When the reaction Co(CH3C(CH2)CH3)(tmeda)Cl* → Co(tmeda)Cl* + CH3C(CH2)CH3* on Al/Co-terminated CoAl(110) (tmeda: tetramethylethylenediamine) is calculated with harmonic transition-state theory on rev-vdW-DF2 (remark: this method missed its lab check on barriers; the barrier may be far too high, as the path may not begin at the reactant's lowest pose; no saddle, as the path falls straight to the products; further bonds break past the saddle), the log10 of the reverse reaction rate per site in s⁻¹ at unit coverages and 300 °C is 0.1.
We ran harmonic transition-state theory on optB88-vdW//rev-vdW-DF2 on CH2C(CH2)NCHC dissociation into CH2C(CH2)N and CHC on the Ni-terminated (100) surface of δ-Ni2Si (lattice axes b < a < c) (remark: the same calculation in rev-vdW-DF2 missed its lab check on barriers) and found that its log10 of the reverse reaction rate per site in s⁻¹ at unit coverages and 300 °C is 2.2.
When splitting of chemisorbed HCN into adsorbed CH and a nitrogen adatom on Si-terminated CoSi2(111) is calculated with harmonic transition-state theory on rev-vdW-DF2 (remark: this method missed its lab check on barriers; the surface itself rearranges), the log10 of the reverse reaction rate per site in s⁻¹ at unit coverages and 300 °C is 6.9.
When the dissociation of adsorbed PH into adsorbed H and P on Si-terminated hexagonal MoSi2(10-11) is calculated with harmonic transition-state theory on RPBE//rev-vdW-DF2, the log10 of the reverse reaction rate per site in s⁻¹ at unit coverages and 300 °C is 6.7.